Compound & Theory & Nuclear-spin quantum memories per color center \\
\hline
NV⁻ in 3C-SiC with back Sn, 2.48% ¹³C and 1.8% ²⁹Si & r²SCAN hyperfine tensors & 0.535 \\
NV⁻ in diamond with cap Si and back Si at (0, 0, −1)% strain, 1% ¹³C and 10% ²⁹Si & r²SCAN hyperfine tensors & 0.503 \\